Calculated properties

With r2SCAN meta-GGA, we obtain for an N vacancy with added 2 H near the interface of Si3N4 on the polar faces of GaN (1.5 Å into the amorphous Si3N4 from interface 1, the Ga face, (0001), of GaN against Si3N4) (remark: one site in one model; one charge is only metastable; its rebonding leaves an atom further out short of a bond; the same calculation in HSE06 missed its lab check) a transition level above valence band of GaN (+1/0) of 2.66 eV.
With HISS, we obtain for a V_N–F complex near the Al2SiO5/GaN(0001) interface (0.8 Å into the GaN from interface 2, the N face, (000-1), of GaN against Al2SiO5) (remark: one site in one model; one charge is only metastable; includes a wider rearrangement of the stack; the same calculation in HSE06 missed its lab check) a transition level above valence band of GaN (+2/+1) of 4.24 eV.